{"formula": "clean (100) surface of TiN", "case": "one impact of a neutral 25 eV F atom, at normal incidence, trajectory 1.08 Å from the outermost N and 1.12 Å from Ti lying 0.2 Å below the top, 0 K substrate, depths referenced to the uppermost host atom, positive downward, negative above it", "xc": "r2SCAN molecular dynamics", "remark": "one trajectory, not a mean", "depth of the projectile at t = 29.6 fs [Å]": 0.07, "depth of the projectile at t = 47.2 fs [Å]": 0.15, "depth of the projectile at t = 118.1 fs [Å]": -2.09, "depth of the projectile at t = 197.5 fs [Å]": -3.44, "depth of the projectile at t = 291.1 fs [Å]": -2.11, "depth of the projectile at t = 399.5 fs [Å]": -2.02}
{"formula": "monoclinic zirconium dioxide", "sg": "P2_1/c, No. 14", "case": "zirconium-site osmium, charge +2, spin 1, about C1 symmetry, nucleus: O with 1 Os at 2.02 Å and 3 Zr at 2.24 to 2.39 Å, 2.02 Å from the atom with the most spin", "xc": "r2SCAN on HSE06 geometries", "¹⁷O nuclear quadrupole coupling e²Qq/h [MHz]": -5.39, "site spin magnetisation (Voronoi-cell integration) [electrons]": 0.097}